Calculated properties

CaMg<sub>2</sub>O<sub>8</sub>Sr in P-1 was studied in PBEsol (remark: doubtful), where its mean electron effective mass equals 1.65 electron masses. Within PBE, CsF<sub>6</sub>GeRb in F-43m is found to have a mean electron effective mass of 0.68 electron masses. Cl<sub>8</sub>Cs<sub>3</sub>KPd<sub>2</sub> in Fmmm was studied in PBEsol (remark: doubtful), where its mean electron effective mass equals 1.31 electron masses. Within optB88-vdW, a 2D sheet of Bi<sub>2</sub>SSb<sub>2</sub>SeTe<sub>4</sub> in Cm (1L) is found to have a mean electron effective mass of 0.11 electron masses. Within LDA, GeHfO<sub>8</sub>Sn<sub>2</sub> in I-4m2 is found to have a mean electron effective mass of 0.15 electron masses. Within LDA, AlAs<sub>3</sub>Ga<sub>3</sub>In<sub>2</sub>P<sub>3</sub> in P1 is found to have a mean electron effective mass of 0.06 electron masses. Within rev-vdW-DF2, a 2D sheet of alpha-GeS (3-layer-thick film) is found to have a mean electron effective mass of 1.55 electron masses. CaScSe<sub>2</sub>Te<sub>2</sub>Y in P2/m was studied in PBE (remark: doubtful), where its mean electron effective mass equals 0.34 electron masses. Within r²SCAN, ordered W<sub>0.5</sub>Mo<sub>0.5</sub>O<sub>3</sub> in Pm (remark: doubtful) is found to have a mean electron effective mass of 0.86 electron masses. alpha-SeSn was studied in LAK, where its mean electron effective mass equals 0.22 electron masses. Within PBEsol, BaO<sub>4</sub>Te in I4<sub>1</sub>/a is found to have a mean electron effective mass of 0.48 electron masses. Within PBEsol, SnPbSi2O8 in Pm is found to have a mean electron effective mass of 0.29 electron masses. A 2D sheet of rhombohedral MoS<sub>2</sub> (2-layer-thick film) was studied in non-SCC DFTB+LJ (tight binding), where its mean electron effective mass equals 0.60 electron masses. Within LDA, GeSb<sub>2</sub>SeTe<sub>3</sub> in R3m (remark: doubtful: the gap is so narrow that the bands may be inverted) is found to have a mean electron effective mass of 0.13 electron masses. Al<sub>2</sub>Ga<sub>4</sub>InN<sub>8</sub>Y in Pm was studied in PBE, where its mean electron effective mass equals 0.19 electron masses. Within PBEsol+D3, orthorhombic Sb<sub>2</sub>Se<sub>3</sub> in Pnma is found to have a mean electron effective mass of 0.18 electron masses. Measurements on it find an electron mass of 2.2 m_e.